Simulation summary

TiRhPd$_2$ in P4/mmm
functional: r2SCAN meta-GGA
real part of the dielectric function at 633 nm: 7.7
imaginary part of the relative permittivity at 633 nm: 48

RhPd$_4$In$_5$ in P4/mmm
functional: r2SCAN meta-GGA
hyperbolic spectral bandwidth Δ(ħω): 0.00 eV
mean imaginary dielectric constant ε₂ due to interband transitions at wavelengths of 800 to 2500 nm: 17

BaNiIn in P2$_1$/m
functional: r2SCAN+rVV10
average volume of barium atoms by Bader partitioning: 34.6 Å3
average volume of nickel atoms by Bader partitioning: 16.8 Å3
average volume of indium atoms by Bader partitioning: 33.3 Å3

NbMoFe$_4$ in F$\bar{4}$3m
functional: r2SCAN meta-GGA
saturation magnetic polarisation J$_s$: 1.44 T
spin polarisation at the Fermi level: 10 %

FrBa$_2$Nb$_3$O$_{10}$ in P4/mmm
functional: r2SCAN shifted to the HSE06 gap
n$_∞$: 2.09
optical dielectric constant: 4.36
n(589 nm): 2.15
long-wavelength Δn: 0.025
birefringence at 589 nm: 0.014
V-number: 24

BaAcON in Pca2$_1$
functional: r2SCAN+rVV10
EFG V$_{zz}$ (O): -0.70 ×10²¹ V/m²
η$_Q$(O): 0.25
O quadrupolar coupling magnitude: 0.432 MHz
O NQR frequency ν$_{NQR}$ (highest line): 0.128 MHz
EFG V$_{zz}$ (N): 1.00 ×10²¹ V/m²
η$_Q$(N): 0.17

Mg$_3$TeO$_6$ (magnesium orthotellurate) in R3
functional: r2SCAN meta-GGA
bulk modulus divided by modulus of rigidity: 1.72
longitudinal wave speed c$_L$: 7.59 km/s
shear sound velocity: 4.34 km/s
v$_m$: 4.82 km/s
Debye temperature: 654 K
minimum lattice contribution to the thermal conductivity: 1.9 W/m·K
observed: Mg3TeO6 (R-3): Debye temperature = 320 K

Mg$_2$Mn(PO$_4$)$_2$ in P2$_1$/c
functional: r2SCAN+U
G: 38.8 GPa
modulus of elasticity: 99.4 GPa
Poisson's ratio: 0.28
ρ: 2.96 g cm⁻³
bulk modulus −V(∂P/∂V): 71.6 GPa
A^U: 0.56

ScIrZnGa in F-43m
functional: r2SCAN meta-GGA
intensity reflection coefficient at 450 nm: 47 %
intensity reflection coefficient at 550 nm: 44 %
intensity reflection coefficient at 633 nm: 44 %
intensity reflection coefficient at 650 nm: 44 %

BaPdSn$_2$Si in I4mm
functional: r2SCAN meta-GGA
5p orbital population per Ba atom (occupied states): 6.0
occupied Ba 5p band center relative to the Fermi level: -13.62 eV
4d orbital population per Pd atom (occupied states): 9.4
occupied Pd 4d band center relative to the Fermi level: -3.50 eV
5s orbital population per Sn atom (occupied states): 1.6
occupied Sn 5s band center relative to the Fermi level: -7.07 eV

AgAu$_4$Sn in C2/m
functional: r2SCAN meta-GGA
incompressibility: 121 GPa

AcGeBO$_5$ in P3$_1$21
functional: r2SCAN meta-GGA
EFG V$_{zz}$ (Ac): -39.6 ×10²¹ V/m²
η$_Q$(Ac): 0.37
EFG V$_{zz}$ (Ge): -10.4 ×10²¹ V/m²
η$_Q$(Ge): 0.93
Ge quadrupolar coupling magnitude: 49.1 MHz
Ge NQR frequency ν$_{NQR}$ (highest line): 7.59 MHz

BaPuCl$_4$ in C2/c
functional: r2SCAN+U
energy above the convex hull: 0.0 meV atom⁻¹
ρ: 4.89 g cm⁻³

Hf8RuTe6 in Pmmn
functional: r2SCAN meta-GGA
average volume per atom: 25.3 A^3/atom

UV$_2$Se$_6$ in C2/m
functional: r2SCAN+rVV10
nearest-neighbour bond length d(V–Se): 2.39 Å
nearest-neighbour bond length d(U–Se): 2.72 Å

Ca$_5$(HAsO$_4$)$_2$(AsO$_4$)$_2$·4H$_2$O in C2/c
functional: r2SCAN shifted to the HSE06 gap
absorption threshold for vertical transitions at α = 1 μm⁻¹: 6.60 eV
calculated absorption edge offset above E$_g$: 0.57 eV
absorption threshold for vertical transitions at α = 10 μm⁻¹: 7.23 eV
direct absorption coefficient at 589 nm: 0.00 per μm
ideal PCE at 0.5 μm absorber thickness (direct transitions only): 0.0 %